Simulation summary

A surface Al atom (bonded to 3 N, and to Cl of the adsorbate; level with the adsorbate-free surface's top heavy atom) beside reacted SiH2Cl2 (split into ClH2Si (on Al and N) and Cl (on Al)) on clean AlN(101̄0) (at a coverage of 1.08/nm²) was studied in HSE06 ΔSCF on r2SCAN+rVV10 geometries (remark: its lab check passed, but had no case like this; its calibration, in a metal, may not carry over; other products may be lower), where its E_B(Al 2p3/2) (adsorbate-free surface E_vac = 0, calibrated to one experimental line) equals 78.68 eV.
An Al atom (in AlCl2; bonded to 2 Cl, and to 3 Rh of the surface) of reacted AlCl3 (split into AlCl2 (on Rh) and Cl (on Rh)) on bare Rh(111) surface (at a coverage of 1.01/nm²) was studied in PBEsol ΔSCF on r2SCAN+rVV10 geometries (remark: its lab check passed, but had no case like this; its calibration, in a metal, may not carry over; other products may be lower), where its BE(Al 2p3/2) relative to the Fermi edge with single-line experimental calibration equals 73.15 eV.
Within RPBE ΔSCF on r2SCAN+rVV10 geometries, a surface Al atom (bonded to 6 Ni and 2 Al, and to N of the adsorbate; 0.3 Å above the adsorbate-free surface's top heavy atom; one of 2 alike) beside intact adsorbed Al(NMe2)3 on bare NiAl(110) (coverage 1.08 per nm²) (remark: its lab check passed, but had no case like this; its calibration, in a metal, may not carry over) is found to have a BE(Al 2p3/2) relative to the Fermi edge with single-line experimental calibration of 72.75 eV.
A surface Al atom (bonded to 6 Ru and 3 Al, and to F of the adsorbate; 0.1 Å above the adsorbate-free surface's top heavy atom) beside adsorbed atomic F on clean RuAl(110) (at a coverage of 1.00/nm²) was studied in r2SCAN ΔSCF on r2SCAN+rVV10 geometries (remark: its lab check passed, but had no case like this; its calibration, in a metal, may not carry over), where its BE(Al 2p3/2) relative to the Fermi edge with single-line experimental calibration equals 72.32 eV.
An Al atom (in CH5AlN; bonded to N and C, and to 2 O of the surface) of the adsorbed product of the step O-AlMe2* + NH3 → O-AlMe(NH2)* + CH4 (earlier: AlMe3 monomer binds at O-H and loses Me as CH4) on SiO₂(101) (α-cristobalite, single SiOH: 4.9 nm⁻²) (at a coverage of 0.61/nm²) was studied in PBEsol ΔSCF on r2SCAN+rVV10 geometries (remark: its lab check passed, but had no case like this; its calibration, in a metal, may not carry over; the product may have lower forms), where its E_B(Al 2p3/2) (adsorbate-free surface E_vac = 0, calibrated to one experimental line) equals 79.35 eV.
A surface Al atom (bonded to F and 4 O, and to Cl of the adsorbate; 1.8 Å below the adsorbate-free surface's top heavy atom) beside intact adsorbed HCl on amorphous Al₂O₃ surface at a coverage of 7.2 F atoms per nm² (at a coverage of 0.90/nm²) was studied in HSE06 ΔSCF on r2SCAN+rVV10 geometries (remark: its lab check passed, but had no case like this; one small patch, and a learned potential made the glass; the surface is metastable, as it has a lower form; its calibration, in a metal, may not carry over; a bond of the surface opens), where its E_B(Al 2p3/2) (adsorbate-free surface E_vac = 0, calibrated to one experimental line) equals 81.94 eV.
An Al atom (in C4H10AlO; bonded to O and C, and to 2 Ru of the surface) of reacted AlMe2(OiPr) (split into C4H10AlO (on Ru) and CH3 (on Ru)) on bare Ru(0001) surface (at a coverage of 0.99/nm²) was studied in r2SCAN ΔSCF on r2SCAN+rVV10 geometries (remark: its lab check passed, but had no case like this; its calibration, in a metal, may not carry over; other products may be lower), where its BE(Al 2p3/2) relative to the Fermi edge with single-line experimental calibration equals 72.50 eV.
Within PBEsol ΔSCF on r2SCAN+rVV10 geometries, an Al atom (in CH3Al; bonded to C, and to O and 2 Ir of the surface) of reacted AlHMe2 (split into CH3Al (on Ir and O), H (on Ir) and CH3 (on O)) on (2×2)-O_fcc/Ir(111) at θ_O = 0.25 (at a coverage of 0.98/nm²) (remark: its lab check passed, but had no case like this; its calibration, in a metal, may not carry over; other products may be lower) is found to have a BE(Al 2p3/2) relative to the Fermi edge with single-line experimental calibration of 72.59 eV.
A surface Al atom (bonded to 6 Al, and to Cl of the adsorbate; 0.4 Å above the adsorbate-free surface's top heavy atom) beside intact adsorbed MoO2Cl2 on bare Al(111) surface (at a coverage of 0.91/nm²) was studied in RPBE ΔSCF on r2SCAN+rVV10 geometries (remark: its lab check passed, but had no case like this; partly dissociated, with a bond stretched by over 18%; at best metastable, as a reacted form is lower), where its BE(Al 2p3/2) relative to the Fermi edge with single-line experimental calibration equals 73.14 eV and its E_B(Al 2p3/2) − E_B(substrate Al 2p3/2) equals 0.49 eV.
Within PBEsol ΔSCF on r2SCAN+rVV10 geometries, an Al atom (in AlClHO; bonded to O and Cl, and to 2 O of the surface) of the adsorbed product of the step O-AlCl2* + H2O → O-AlCl(OH)* + HCl (earlier: AlCl3 monomer binds at O-H and loses Cl as HCl) on amorphous InGaZnO₄ with a surface OH density of 6.9 nm⁻² (at a coverage of 0.86/nm²) (remark: its lab check passed, but had no case like this; one small patch, and a learned potential made the glass; the surface is metastable, as it has a lower form; its calibration, in a metal, may not carry over; the product may have lower forms) is found to have an E_B(Al 2p3/2) (adsorbate-free surface E_vac = 0, calibrated to one experimental line) of 78.36 eV.
An Al atom (in C4H10Al; bonded to 2 C, and to 4 Mo of the surface) of reacted AlEt3 (split into C4H10Al (on Mo) and C2H5 (on Mo)) on bare Mo(110) (coverage 0.89 per nm²) was studied in r2SCAN ΔSCF on r2SCAN+rVV10 geometries (remark: its lab check passed, but had no case like this; its calibration, in a metal, may not carry over; other products may be lower), where its BE(Al 2p3/2) relative to the Fermi edge with single-line experimental calibration equals 72.12 eV.
Within r2SCAN ΔSCF on r2SCAN+rVV10 geometries, an Al atom (bonded to O and 2 C, and to N of the surface) of intact adsorbed AlMe2(OiPr) on bare TiN(100) (coverage 0.86 per nm²) (remark: its lab check passed, but had no case like this; its calibration, in a metal, may not carry over; the hole is probably overscreened in this small cell) is found to have a BE(Al 2p3/2) relative to the Fermi edge with single-line experimental calibration of 73.88 eV.